Compound & Space group & System & Theory & Remark & Result \\
\hline
calcium tin germanide (Ca2SnGe2) & P4/mbm, tetragonal & at the r2SCAN equilibrium geometry & r2SCAN + Boltzmann transport with a constant mean free path & this method missed its lab check; the bands' parts of the mean Hall coefficient nearly cancel, so unequal scattering could change even its sign & ordinary low-field Hall coefficient RH for B ∥ a at 295 K (negative for electrons) -0.759 ×10⁻¹⁰ m³/C; low-field ordinary RH (295 K, H ∥ c) 7.15 ×10⁻¹⁰ m³/C; ordinary Hall coefficient R0 in the weak-field limit at 295 K, averaged over directions (negative for electron-like carriers) 1.88 ×10⁻¹⁰ m³/C \\
initially unpassivated ruthenium (0001) surface with oxygen adsorbed to an areal density of 11.9 atoms/nm² & - & removal of one surface atom as Ru(g), 0.76 nm² slab cell & r2SCAN+rVV10 & not checked against measurements; an upper bound & lowest-energy removal cost among the sites examined, any ligands taken off the surface 8.48 eV \\
third transition state in the aqueous cleavage of the Ti-O bond of Ti(OH)3-OSi(OH)3 (a cluster model of a silicate of Ti) by HF2⁻ & - & 3 further explicit waters, etchant at 1 mol/L, a path on which the metal first binds the new group; at this point: 2 H transfers & B3LYP-D4/C-PCM & - & interatomic distance r(Ti-O) for the bond to the departing group 2.101 angstrom; magnitude of the imaginary frequency ν‡ 658 cm⁻¹ \\
the aqueous cleavage of the Si-N bond of Si(NH2)3-NHSiH3 (a cluster model of silicon nitride) by NH2OH (by its O) & - & 3 further explicit waters, etchant at 1 mol/L, associative path & ωB97M-V/SMD//B3LYP-D4 & this method missed its lab check; ωB97M-V's Si-N barriers are far below those from measured etch rates & Gibbs free energy barrier at 25 °C (largest rise from the reactants or any preceding minimum) 71.0 kJ mol⁻¹; log10 of the Eyring rate constant per bond (s⁻¹) at 25 °C and 1 M etchant 0.4; Eyring log(k2/M⁻¹ s⁻¹) per bond at 25 °C and infinite dilution 0.4 \\
wurtzite AlN alloyed with La at 4.17% of the cation sites & - & cell relaxed to zero stress, single Al46La2N48 SQS, lowest-energy polarization inversion path found with no imposed uniformity, 48 f.u. & HSE06 on r2SCAN+rVV10 geometries & - & calculated electronic band gap (at the transition state) 4.56 eV \\
4H-SiC & P63mc & Zr on C's site, 4H polytype, quasi-cubic (k) C site, charge +2, Zr relaxed off the site & GGA-PBEsol & from a small supercell, whose images affect the defect strongly & minimum zirconium–silicon separation within the combined coordination environment of Zr and its starting site 2.34 angstrom; stretching constant k(Zr–Si) for the nearest Si among atoms neighboring Zr or its starting site 16.8 eV/Å²; minimum zirconium–carbon separation within the combined coordination environment of Zr and its starting site 2.35 angstrom; stretching constant k(Zr–C) for the nearest C among atoms neighboring Zr or its starting site 6.9 eV/Å²; interatomic distance from Zr to its 2nd nearest Si among the neighbours of Zr and of its original site 2.36 angstrom; spring constant for stretching between zirconium and the 2nd closest silicon atom adjacent to it or to its initial position 13.3 eV/Å² \\
Cl diffusion along the Σ3(111)[1-10] symmetric tilt GB in bcc Mo & - & - & r²SCAN & this method missed its lab check & excess energy of Cl on a substitutional site over the most favorable Cl configuration there 0.00 eV; interstitial or interstitialcy Cl defect energy, with the most stable Cl state there as zero 0.11 eV \\
bare monoclinic HfO2(-111) & - & ordered monolayer of the phosphonic acid C4H11O3P (R-PO(OH)2 → RPO3H* + H*, R = butyl, H* on a surface anion), 2.29 molecules per nm², 1 per cell & rev-vdW-DF2 & this kind of calculation missed its lab check; such changes were mostly too negative; protons moved, so the layer isn't quite the equation's product & work function change upon coating (vacuum level shift, no band bending) -1.37 eV \\
non-crystalline InGaZnO4 formed by cooling at 3 kelvin per picosecond & - & O atom (bonded to 1 In and 2 Zn at 1.87 to 2.09 Å), defect-free quenched configuration #5 & r²SCAN & such values missed their lab check; a learned potential made the glass & ¹⁷O QCC (C_Q) 4.89 MHz; quadrupolar asymmetry 0.10 \\
isolated Cu atom on Ir(111) precovered with 1/4 monolayer of C & - & - & transition-state theory on PBEsol with r2SCAN+rVV10's prefactor & not checked against measurements; the added element's arrangement is assumed & jump rate per path along the easiest diffusion direction at 25 °C 0.023 s⁻¹; jump rate per path along the easiest diffusion direction at 100 °C 17 s⁻¹; jump rate per path along the easiest diffusion direction at 250 °C 30000 s⁻¹; jump rate per path along the easiest diffusion direction at 400 °C 1.9e+06 s⁻¹ \\
B-doped layered hexagonal AlN (16.7% of cation sites, layers held flat) & - & no applied stress, one SQS realization with cell contents Al40B8N48 & r2SCAN+rVV10 & not checked against measurements & energy above the wurtzite phase 297.8 meV per formula unit \\
gas-phase ion-pair formation e⁻ + ReO2(OMe) → ReO(OMe)⁺ + O⁻ + e⁻ & - & - & ωB97M-V//ωB97X-D3(BJ) & not checked against measurements & thermochemical reaction threshold ΔE(0 K) 13.49 eV \\
H2 on the Si(100)-(2×1):F surface, one F on every dimer atom & - & coverage 0.85 × 10¹⁴ cm⁻², molecular state & RPBE-D3//r2SCAN+rVV10 & not checked against measurements & adsorbate binding energy Eb (more negative = stronger binding) -0.07 eV \\
amorphous SiO2 with 4.1 OH per nm² & - & etch step (*O)2Si(OH)2 + H2O(g) → (*O)Si(OH)3 + *OH (H2O breaking the Si-O back bond; once the site has reacted with 1 H2O), at the Si that starts bonded to O at 1.62, O at 1.63, O at 1.63 and O at 1.64 Å, whose 1.63 Å bond breaks, 1.45 nm² cell & transition-state theory on HSE06-D3(BJ)//r2SCAN+rVV10 with a ωB97M-V cluster correction & r2SCAN+rVV10 missed its lab check on barriers; a higher saddle may lie on the way; one patch of a glass that a learned potential made; one site of one small amorphous model; the surface is metastable, as it has a lower form & log base 10 of the number of barrier crossings per second per open site from the gas at 250 °C and 1 Torr -9.1; log base 10 of the number of barrier crossings per second per open site from the gas at 600 °C and 1 Torr -4.7; log10 of the rate constant in s⁻¹ for passage from the adsorbed state through the TS at 25 °C -17.4; log10 of the rate constant in s⁻¹ for passage from the adsorbed state through the TS at 250 °C -4.6; log10 of the rate constant in s⁻¹ for passage from the adsorbed state through the TS at 600 °C 2.2 \\
Si3Ge (P-4m2) with Al on 2.08% of the Ge sites (2.5×10²⁰ cm⁻³) & - & ordered alloy, periodic array of neutral dopants, at the undoped r2SCAN lattice, no spin-orbit coupling & TASK on r2SCAN geometries & not checked against measurements & depth of the Fermi level below the VBM 0.171 eV; EC − EF 0.898 eV \\
corundum (alumina) & - & Se substitutional on O, total magnetic moment 0 μB for q = +2 and 1 μB for q = +1 & HSE06 & one charge is never the lowest (negative U); a lower electronic state was found; such energies were too low in their lab check & Eem^vert (e⁻ capture, initial q = +2) 3.06 eV; Franck-Condon photoionization energy for electron release from charge +1 7.95 eV; vertical transition energy for radiative hole capture, initial charge state +1 0.16 eV; E_abs for hole photoemission to the valence band from q = +2 (vertical) 5.05 eV \\
CH3C(CH)NC(CH3)(O)NC(CH2)CH2* dissociation to CH3C(CH)NC(CH3)NC(CH2)CH2* + O* at the (111) surface of copper & - & - & harmonic transition-state theory on rev-vdW-DF2 & this method missed its lab check on barriers & log10 of the rate constant of the forward reaction in s⁻¹ at 200 °C 9.7; log10 of the rate constant of the forward reaction in s⁻¹ at 300 °C 10.3; log10 of the rate constant of the forward reaction in s⁻¹ at 400 °C 10.7; log10 kb (s⁻¹ per site, unit coverages) at 300 °C 4.1 \\
amorphous In-Ga-Zn oxide (In:Ga:Zn = 1:3:2) & - & O atom (bonded to 1 In and 2 Ga; 3.28 Å from the defect) at interstitial H (charge -1; as H on metal; nearest metals Ga at 1.6 Å, Ga at 2.4 Å, Zn at 2.4 Å, Ga at 2.8 Å and Zn at 2.9 Å) & HSE06 on r2SCAN geometries & such values missed their lab check; a learned potential made the glass; usually not the lowest form at this charge; includes a lasting rearrangement of the glass & ¹⁷O QCC (C_Q) -5.15 MHz \\
Cl substituting for Si at the Σ9 (221)[1-10] symmetric tilt grain boundary in fluorite CoSi2 & - & number of solute atoms per unit GB area = 0.79 nm⁻² & RPBE & not checked against measurements & ΔE_seg, most stable site, referenced to the like site in bulk CoSi2 (negative for binding) -0.90 eV \\
gas-phase conversion of Ru(dmbd)(CO)2 into Ru(SiH2Cl)(dmbd)Cl(CO)2 through oxidative addition of SiH2Cl2 & - & dmbd: 2,3-dimethylbutadiene & PBE0-D3(BJ)//ωB97X-D3(BJ) & the same calculation in ωB97M-V missed its lab check on transition metals' reaction enthalpies & enthalpy of reaction at 298 K -60.9 kJ mol⁻¹ \\
K + Cd system (two neutral atoms in free space) & - & lowest electronic state found, unrestricted calculation & scalar-relativistic r2SCAN & - & net unpaired electron count at an internuclear distance of 3.5 Å 1 \\
HfO2:(In,Nb) in the polar Pca2₁ phase, on 12.5% and 12.5% of cation sites respectively & - & mechanically free, single SQS configuration Hf24In4Nb4O64, uniform polarization flip, spacer layers turn polar and polar layers turn into spacers & r²SCAN & the same calculation in r2SCAN+rVV10 missed its lab check; real films switch at far lower fields & intrinsic coercive field from the maximum slope of the switching path, forward 17.4 MV/cm; intrinsic coercive field from the maximum slope of the switching path, backward 17.2 MV/cm \\
gas-phase reaction SiH3Et → SiH2Et + H & - & - & PBE0-D3(BJ) & - & bond dissociation enthalpy at 298 K 367.3 kJ mol⁻¹; reaction entropy change at 298 K, 1 bar 118 J/(mol K) \\
ordered Hf0.5Zr0.5O2 & Pc, monoclinic & O interstitial neighboring a Si substitutional on Hf, ferroelectric orthorhombic phase with alternating (001) planes of Hf and Zr, q = 0 & r²SCAN & such values missed their lab check & O 1s BE(defective) − BE(pristine), initial state only, single atom, higher-valued of 2 kinds of site at 3.8 Å from the defect centre -0.02 eV; defect-induced change in the 1s binding energy of one oxygen atom 4.5 Å from the center of the defect (initial-state model, relative to the perfect crystal) -0.28 eV \\
pseudomorphic W on Mo(110) & - & - & r2SCAN+rVV10 & this method missed its lab check on wetting & incremental formation energy per atom of layer 1 vs. unstrained bulk metal (negative values indicate wetting) 0.19 eV; formation energy per atom of monolayer 2 relative to the unstrained bulk metal 0.03 eV; formation energy per atom of monolayer 3 relative to the unstrained bulk metal 0.02 eV; change in surface free energy from the first ML at 0 K, with the metal chemical potential set to the bulk metal 0.44 J m⁻²; per-atom atomization energy of the first adsorbed monolayer, to free atoms and the bare substrate 8.16 eV; energy per atom for the first ML to go subsurface, under the outermost substrate layer -0.18 eV \\
an isolated pair of neutral Y and Bi atoms & - & lowest electronic state found, head-on collision, by centre-of-mass energy & scalar-relativistic r2SCAN & not checked against measurements & distance of closest approach at 300 eV 0.999 angstrom; distance of closest approach at 1000 eV 0.742 angstrom; distance of closest approach at 3000 eV 0.537 angstrom \\
Ge(001)-(2×1)-H surface & - & neutral Si atom on Ge's site, in-plane supercell area 1.28 nm² & r2SCAN+rVV10 & - & average bond length between a Si atom in the sixth atomic layer and its host neighbors 2.41 angstrom; mean length of the Si atom's bonds to the host (in the ninth atomic layer) 2.41 Å \\
zinc-blende gallium arsenide & F-43m, cubic & H substitutional on As, charge state +2, H relaxed off-center & r²SCAN & rough, as an atom is too loosely held to be harmonic & stretching constant k(H–Ga) for the nearest Ga among atoms neighboring H or its starting site 9.1 eV/Å²; radial force constant for the 2nd to 4th shortest H–Ga contacts (counting Ga atoms neighbouring H or its unrelaxed site) -0.4 eV/Å² \\
dissociation of adsorbed Al(CH3CH(CH2)CH3) into adsorbed Al and adsorbed CH3CH(CH2)CH3 on Al/Ni-terminated NiAl(110) & - & - & rev-vdW-DF2 & this method missed its lab check; the saddle has no imaginary mode on a rigid slab & energy barrier for the surface reaction from the adsorbed initial state 1.49 eV \\
hafnon (hafnium silicate) & - & vacancy on the Si sublattice neighboring a F substitutional on O, charge-state-specific ground-state geometry & r²SCAN & not checked against measurements & lowest principal elastic dipole moment at charge -3 and EF = Ev (positive sign: defect expands the lattice) 10.9 eV; elastic dipole P_mid (intermediate eigenvalue, positive for outward expansion of the crystal), charge -3, EF = VBM 12.6 eV; largest elastic dipole eigenvalue at charge -3, Fermi energy at the valence-band maximum (positive if the lattice expands) 19.7 eV \\
bcc-W ATGB Σ3 (774)/(558) (tilt axis [1-10]) & - & - & PBEsol + SOC + Landauer transport & the same calculation in r2SCAN missed its lab check & RA product 1.51 fΩ m²; average electron reflection coefficient, incident from the (774) grain 54.1 %; average electron reflection coefficient, incident from the (558) grain 54.3 %; Landauer conductance per unit area 0.3593 ×10¹⁵ S/m² \\
intermetallic MgHg2 & I4/mmm, tetragonal & at the r2SCAN equilibrium geometry & r²SCAN & - & areal ballistic conductance for transport normal to the (001) plane 0.480 ×10¹⁵ S/m²; areal ballistic conductance for transport normal to the (100) plane 0.601 ×10¹⁵ S/m²; areal ballistic conductance for transport normal to the (110) plane 0.615 ×10¹⁵ S/m²; areal ballistic conductance for transport normal to the (101) plane 0.592 ×10¹⁵ S/m²; areal ballistic conductance for transport normal to the (111) plane 0.614 ×10¹⁵ S/m² \\